- ilmenite-type CdGeO3: r2SCAN (remark: without LO-TO splitting) highest zone-center phonon 704 cm⁻¹
- VBiO5 (space group C2/c), +0.75% biaxial strain in the (001) plane: r2SCAN (remark: without LO-TO splitting) highest zone-center phonon 898 cm⁻¹
- GaBNAs (space group P-6m2): LDA (remark: without LO-TO splitting) highest zone-center phonon 942 cm⁻¹
- V4CrFe (space group P4/mmm), +2% biaxial strain in the (001) plane, other dimensions held: PET-OMAD-S (machine-learned potential) (remark: without LO-TO splitting) highest zone-center phonon 307 cm⁻¹
- ordered Mg0.25Zn0.75S (space group No. 160), on the lattice of MgZn3Se4: PBEsol (remark: without LO-TO splitting) highest zone-center phonon 320 cm⁻¹
- MgZrRuRh (space group No. 216): PET-OMat-S (machine-learned potential) (remark: without LO-TO splitting) highest zone-center phonon 295 cm⁻¹
- MgZr2Pd3 (space group No. 123): PET-OMat-S (machine-learned potential) (remark: without LO-TO splitting) highest zone-center phonon 247 cm⁻¹
- ScNb2Mn3 (space group No. 123), at 2 GPa: MACE-MPA-0 (machine-learned potential) (remark: without LO-TO splitting) highest zone-center phonon 238 cm⁻¹
- Ge3O4 (space group No. 14): r²SCAN+rVV10 (remark: without LO-TO splitting) highest zone-center phonon 797 cm⁻¹
- InHCl2 (space group R-3m): r2SCAN (remark: without LO-TO splitting) highest zone-center phonon 742 cm⁻¹
- InGa2BAs4 (space group No. 160), -0.8% biaxial strain in the (0001) plane: PET-MAD-S 1.6 (machine-learned potential) (remark: without LO-TO splitting) highest zone-center phonon 622 cm⁻¹
- Ta5Ru (space group No. 12), +3% uniaxial strain along [010]: r2SCAN (remark: without LO-TO splitting) highest zone-center phonon 205 cm⁻¹